r²SCAN on HSE06 geometries run on ferroelectric orthorhombic HfO2, titanium–hydrogen complex (Ti_{Hf}–H_{i}), charge 0, spin 1/2, about C1 symmetry, nucleus: O with 1 H at 0.97 Å, 1 Ti at 2.15 Å and 2 Hf at 2.25 to 2.29 Å, 2.15 Å from the atom with the most spin (remark: the electron may be partly the host's own; in a test radical the isotropic part was over 25% off the all-electron value) finished: isotropic ¹⁷O hyperfine coupling a = 0.84 MHz, axial ¹⁷O hyperfine coupling b (A∥ = a + 2b) = -1.25 MHz